Calculated properties

We ran PBEsol on HSE06 geometries on Si on Al's site next to interstitial H in α-Al2O3 (R-3c) (charge -1, spin 1/2, about C3 symmetry, nucleus: Al with 6 O at 1.88 to 1.96 Å, 3.1 Å from the atom with the most spin) (remark: the isotropic part lacks core polarization) and found that its isotropic ²⁷Al hyperfine coupling a is -5.40 MHz and its axial ²⁷Al hyperfine coupling b (A∥ = a + 2b) is 0.80 MHz.

We ran r²SCAN on HSE06 geometries on P on Al's site in wurtzite AlN (P63mc) (charge -1, spin 1/2, about Cs symmetry, nucleus: Al with 4 N at 1.88 to 1.90 Å, 5.03 Å from the atom with the most spin, mean of 2 alike) (remark: this charge is never the stable one; the isotropic part lacks core polarization) and found that its isotropic ²⁷Al hyperfine coupling a is 10.5 MHz and its axial ²⁷Al hyperfine coupling b (A∥ = a + 2b) is 0.70 MHz.